Simulation summary

Within DFT (r2SCAN), a (110)-oriented surface of cubic Zn4B6O13 (I-43m, no. 217) (terminated by half a plane of B, with 2 O beneath) is found to have a position of filled surface states above the valence band edge of 0.43 eV and a scalar surface stress ½ Tr f (positive if tensile) of -0.7 N/m. A (111)-oriented surface of cubic MgSc2S4 (magnesium scandium sulfide) (Fd-3m, no. 227) (terminated by half a plane of Sc, with Mg beneath) was studied in DFT (r2SCAN), where its position of filled surface states above the valence band edge equals 0.45 eV and its scalar surface stress ½ Tr f (positive if tensile) equals -0.1 N/m. Within DFT (r2SCAN), a (110)-oriented surface of orthorhombic SrMgF4 (strontium magnesium fluoride) (Cmc21, no. 36) (F-terminated, with Sr beneath) is found to have a position of filled surface states above the valence band edge of 0.53 eV and a scalar surface stress ½ Tr f (positive if tensile) of 0.3 N/m. A (103)-oriented surface of beta-cadmium diphosphide (P-terminated, with Cd beneath) was studied in DFT (r2SCAN), where its position of filled surface states above the valence band edge equals 0.39 eV, its unoccupied surface-state position below the conduction band edge equals 1.13 eV and its scalar surface stress ½ Tr f (positive if tensile) equals 0.0 N/m. A (10-10)-oriented surface of trigonal BaBi2O6 (P-31m, no. 162) (terminated by half a plane of BaO2, with Bi beneath) was studied in DFT (r2SCAN), where its position of filled surface states above the valence band edge equals 0.43 eV and its scalar surface stress ½ Tr f (positive if tensile) equals 0.2 N/m. Within r²SCAN+U, a (001)-oriented surface of triclinic MgV4O10 (P-1, no. 2) (terminated by half a plane of Mg, with O beneath) is found to have a position of filled surface states above the valence band edge of 0.50 eV and a scalar surface stress ½ Tr f (positive if tensile) of -1.6 N/m. A (001)-oriented surface of monoclinic CuSiF6·4H2O (P21/c, no. 14) (FH2-terminated, with FO beneath) was studied in r²SCAN+rVV10, where its position of filled surface states above the valence band edge equals 0.19 eV, its unoccupied surface-state position below the conduction band edge equals 0.89 eV and its scalar surface stress ½ Tr f (positive if tensile) equals 0.6 N/m. Within DFT (r2SCAN), a (221)-oriented surface of orthorhombic BiMg2VO6 (Cmcm, no. 63) (terminated by half a plane of O, with half a plane of O and O beneath) is found to have a position of filled surface states above the valence band edge of 0.42 eV, an unoccupied surface-state position below the conduction band edge of 0.10 eV and a scalar surface stress ½ Tr f (positive if tensile) of 0.9 N/m. A (11-20)-oriented surface of hexagonal LaInO3 (lanthanum indate) (P63/mmc, no. 194) (LaInO3-terminated, with LaInO3 beneath) was studied in DFT (r2SCAN), where its position of filled surface states above the valence band edge equals 0.39 eV and its scalar surface stress ½ Tr f (positive if tensile) equals 0.6 N/m. Within DFT (r2SCAN), a (001)-oriented surface of orthorhombic BaSr2TiO5 (Immm, no. 71) (Sr-terminated, with 2 O beneath) is found to have a position of filled surface states above the valence band edge of 0.26 eV and a scalar surface stress ½ Tr f (positive if tensile) of 0.1 N/m. The (01-12) surface of Sr3Mn2O8 (R-3m) (ending in O over Sr, O and Mn) was studied in r²SCAN+U, where its position of filled surface states above the valence band edge equals 0.39 eV and its scalar surface stress ½ Tr f (positive if tensile) equals 0.8 N/m. A (51-1)-oriented surface of monoclinic Ca5MnO6 (C2/m, no. 12) (Ca5MnO6-terminated, with Ca5MnO6 beneath) was studied in r²SCAN+U, where its position of filled surface states above the valence band edge equals 0.15 eV, its unoccupied surface-state position below the conduction band edge equals 0.74 eV and its scalar surface stress ½ Tr f (positive if tensile) equals 2.2 N/m. A (100)-oriented surface of tetragonal Ba6Fe8S15 (I4/m, no. 87) (S-terminated, with half a plane of Ba, 2 S and 2 Fe beneath) was studied in DFT (r2SCAN), where its position of filled surface states above the valence band edge equals 0.12 eV and its scalar surface stress ½ Tr f (positive if tensile) equals 0.8 N/m. The (001) surface of NaY(PO4)F (C2/m) (ending in half a plane of Na2O2 over PO) was studied in DFT (r2SCAN), where its position of filled surface states above the valence band edge equals 0.60 eV, its unoccupied surface-state position below the conduction band edge equals 0.69 eV and its scalar surface stress ½ Tr f (positive if tensile) equals 1.9 N/m. Within r²SCAN+U, a (001)-oriented surface of hausmannite (manganese(II,III) oxide) (terminated by half a plane of Mn, with Mn2O4 beneath) is found to have a position of filled surface states above the valence band edge of 0.18 eV and a scalar surface stress ½ Tr f (positive if tensile) of 0.9 N/m. The (22-1) surface of YAg(CO3)2 (C2/c) (ending in O over O and 2 O) was studied in DFT (r2SCAN), where its position of filled surface states above the valence band edge equals 0.25 eV and its scalar surface stress ½ Tr f (positive if tensile) equals 1.2 N/m. Within DFT (r2SCAN), a (110)-oriented surface of orthorhombic CsOH·2H2O (Pca21, no. 29) (terminated by 2 H (out of OH2), with O2H2 (out of O2H4), half a plane of H, 2 H (out of O2H4), O (out of OH2) and OH beneath) is found to have a position of filled surface states above the valence band edge of 0.38 eV, an unoccupied surface-state position below the conduction band edge of 0.26 eV and a scalar surface stress ½ Tr f (positive if tensile) of 0.3 N/m. A (10-11)-oriented surface of rhombohedral Ba3In(BO3)3 (R-3, no. 148) (terminated by half a plane of InO2, with 2 O beneath) was studied in DFT (r2SCAN), where its position of filled surface states above the valence band edge equals 0.79 eV, its unoccupied surface-state position below the conduction band edge equals 0.32 eV and its scalar surface stress ½ Tr f (positive if tensile) equals 0.9 N/m. A (10-1)-oriented surface of monoclinic FeP3O11 (C2/c, no. 15) (O-terminated, with O beneath) was studied in r²SCAN+U, where its position of filled surface states above the valence band edge equals 0.71 eV and its scalar surface stress ½ Tr f (positive if tensile) equals 0.3 N/m. Within DFT (r2SCAN), the (111) surface of rock-salt CdS (Fm-3m) (ending in half a plane of S over Cd) is found to have a position of filled surface states above the valence band edge of 0.58 eV and a scalar surface stress ½ Tr f (positive if tensile) of -0.2 N/m. A (010)-oriented surface of marcasite-type iron diphosphide (Pnnm, no. 58) (P-terminated, with Fe beneath) was studied in DFT (r2SCAN), where its position of filled surface states above the valence band edge equals 0.49 eV and its scalar surface stress ½ Tr f (positive if tensile) equals 1.4 N/m. Within DFT (r2SCAN), a (101)-oriented surface of tetragonal GeS2 (germanium disulfide) (I-42d, no. 122) (terminated by half a plane of S, with S and Ge beneath) is found to have a position of filled surface states above the valence band edge of 0.50 eV, an unoccupied surface-state position below the conduction band edge of 0.29 eV and a scalar surface stress ½ Tr f (positive if tensile) of -0.5 N/m. A (112)-oriented surface of tetragonal Ba2CuWO6 (I4/mmm, no. 139) (terminated by half a plane of O, with O beneath) was studied in DFT (r2SCAN), where its position of filled surface states above the valence band edge equals 0.42 eV, its unoccupied surface-state position below the conduction band edge equals 0.44 eV and its scalar surface stress ½ Tr f (positive if tensile) equals 0.5 N/m. Within r²SCAN+U, a (100)-oriented surface of orthorhombic Co2SiO4 (cobalt orthosilicate) (Pnma, no. 62) (Co-terminated, with 2 O beneath) is found to have a position of filled surface states above the valence band edge of 0.19 eV, an unoccupied surface-state position below the conduction band edge of 0.42 eV and a scalar surface stress ½ Tr f (positive if tensile) of -1.8 N/m. A (01-12)-oriented surface of trigonal Ba3CaRu2O9 (P-3m1, no. 164) (terminated by half a plane of O, with BaRu beneath) was studied in DFT (r2SCAN), where its position of filled surface states above the valence band edge equals 0.85 eV and its scalar surface stress ½ Tr f (positive if tensile) equals 0.3 N/m. Within r²SCAN+U, the (10-11) surface of NiF3 (R-3) (ending in half a plane of Ni over F) (remark: The electron affinity lies outside the usual range, so it may be wrong) is found to have a position of filled surface states above the valence band edge of 0.68 eV and a scalar surface stress ½ Tr f (positive if tensile) of 0.0 N/m. Within DFT (r2SCAN), a (100)-oriented surface of orthorhombic BiInO3 (bismuth indate) (Pna21, no. 33) (O-terminated, with O and Bi beneath) is found to have a position of filled surface states above the valence band edge of 0.13 eV, an unoccupied surface-state position below the conduction band edge of 0.41 eV and a scalar surface stress ½ Tr f (positive if tensile) of 1.5 N/m. A (011)-oriented surface of triclinic C9H11Cu2N15 (P-1, no. 2) (terminated by N (out of HN), with H, H, HN, H (out of HN) and C2H beneath) was studied in r²SCAN+rVV10, where its position of filled surface states above the valence band edge equals 0.70 eV, its unoccupied surface-state position below the conduction band edge equals 0.25 eV and its scalar surface stress ½ Tr f (positive if tensile) equals 0.0 N/m. Within DFT (r2SCAN), the (110) surface of Ca2Ge3O8 (C2/m) (ending in O over O and CaGe) is found to have a position of filled surface states above the valence band edge of 0.24 eV and a scalar surface stress ½ Tr f (positive if tensile) of 2.7 N/m. The (010) surface of BaSr4O5 (C2/m) (ending in BaSr4O5 over BaSr4O5) was studied in DFT (r2SCAN), where its position of filled surface states above the valence band edge equals 0.61 eV, its unoccupied surface-state position below the conduction band edge equals 0.64 eV and its scalar surface stress ½ Tr f (positive if tensile) equals 0.7 N/m. Within DFT (r2SCAN), a (010)-oriented surface of triclinic Ag2Te4O11 (P-1, no. 2) (terminated by half a plane of O, with half a plane of O and O beneath) is found to have a position of filled surface states above the valence band edge of 0.35 eV and a scalar surface stress ½ Tr f (positive if tensile) of 0.0 N/m. Within DFT (r2SCAN), a (10-10)-oriented surface of PbSb2O6-type calcium metaantimonate (terminated by half a plane of CaO2, with Sb beneath) is found to have a position of filled surface states above the valence band edge of 0.53 eV, an unoccupied surface-state position below the conduction band edge of 0.22 eV and a scalar surface stress ½ Tr f (positive if tensile) of 0.2 N/m.